Computed values

transition-state theory on ωB97M-V//r²SCAN+rVV10 gives GeH4 adsorbed on methylated amorphous SiO2 (a model of SiOCH), with 2.8 Si-CH3 and 1.4 OH per nm² (1.45 nm² cell) (remark: not checked against measurements; one patch of a glass that a learned potential made; the slab may have a lower form) a Arrhenius activation energy of molecular desorption (250 °C) of 0.22 eV, a log10 of the rate constant of molecular desorption in s⁻¹ (150 °C) of 11.2, a log10 of the rate constant of molecular desorption in s⁻¹ (250 °C) of 11.7, a log10 of the rate constant of molecular desorption in s⁻¹ (350 °C) of 12.0 and a log10 of the rate constant of molecular desorption in s⁻¹ (450 °C) of 12.2.

r²SCAN with semicore states predicts that a Zn atom (bonded to 4 O at 1.97 to 2.02 Å) in amorphous In-Ga-Zn oxide (In:Ga:Zn = 5:1:3) (defect-free, quenched sample 3) (remark: such values missed their lab check; a learned potential made the glass; the sign means little, as η is near 1) has a quadrupole coupling C_Q of ⁶⁷Zn of -12.4 MHz.

r²SCAN+rVV10 gives Sn2 cluster adsorbed on Si(111) with 1 ML H (H to top Si atom ratio of 1:1) (remark: this method missed its lab check; reactions weren't searched for, so a lower one may exist) an energy of a form that breaks surface bonds, relative to the lowest intact form of -1.02 eV.

HSE06 predicts that the In adatom defect in free-standing monolayer MoS₂ (2H phase) (remark: such sites, shapes and spins missed their lab check) has a net spin moment (charge +1) of 0.0 μB, a distance from the In atom to its nearest neighbour, S (charge +1) of 3.01 Å, a height of the In atom above the sheet's outer atomic plane (charge +1) of 2.38 Å, a Bader charge of the In atom (charge +1) of 0.81 e, a net spin moment (charge 0) of 1 μB and a distance from the In atom to its nearest neighbour, S (charge 0) of 2.92 Å.

rev-vdW-DF2 gives Ir(EtCp)(chd) adsorbed on Ir(211) precovered with 1.6 (EtCp) per nm² (1.82 nm² cell, chd: 1,3-cyclohexadiene) (remark: this method missed its lab check on clean surfaces) an adsorption energy (negative if bound) of -3.01 eV.

r²SCAN+rVV10 gives AlEt3 adsorbed on bare Mo(110) (coverage 0.89 per nm², reacted: split into AlC4H10 (on Mo) and C2H5 (on Mo), 1 Al-C bond opened) (remark: this method missed its lab check; counts from the monomer, though the vapour can be largely dimers; other products may be lower) a reactive adsorption energy from the gas (negative if exothermic) of -3.12 eV.

transition-state theory on RPBE with r²SCAN+rVV10's prefactor predicts that a single Ru adatom on the Cu(100) surface whose outermost layer is one-quarter Pd (remark: not checked against measurements; the added element's arrangement is assumed) has a rate per path of hopping in the easiest direction (25 °C) of 0.11 s⁻¹, a rate per path of hopping in the easiest direction (100 °C) of 58 s⁻¹, a rate per path of hopping in the easiest direction (250 °C) of 77000 s⁻¹ and a rate per path of hopping in the easiest direction (400 °C) of 4.2e+06 s⁻¹.

HSE06 gives the Zn interstitial (Znᵢ) in alpha-silicon nitride (remark: a lower state may be missing; this method missed its lab check on levels) an emission width at 300 K (electron capture at charge +2) of 0.67 eV.